Computed values

| compound | symmetry | functional | formation energy per atom [eV per atom] |
|---|---|---|---|
| hexagonal Dy₃WO₆(BO₃) | #173 | DFT-r2SCAN | -3.35 |
| monoclinic SiTeS | #14 | r2SCAN+rVV10 | -0.39 |
| Al15ZrW8O48 | P1 | DFT-HSE06 | -2.62 |
| hexagonal SrPt₃Cu₂ | #191 | r2SCAN+rVV10 | -0.56 |